First-principles data

[G0W0@HSE06] zirconium germanate (ZrGeO4) (space group I4_1/a), start: HSE06: min. Eg^dir (G0W0, HSE06 start) = 6.96 eV, minimum direct gap minus fundamental gap (G0W0 on HSE06) = 0.16 eV
[G0W0@HSE06] rutile stannic oxide, start: HSE06: min. Eg^dir (G0W0, HSE06 start) = 3.90 eV, minimum direct gap minus fundamental gap (G0W0 on HSE06) = 0.00 eV; vs expt.: band gap = 3.5 eV (approximate)